DFT results

1. Hf3NiB2 (Amm2): GGA-PBE average volume per atom 14.1 Å³ per atom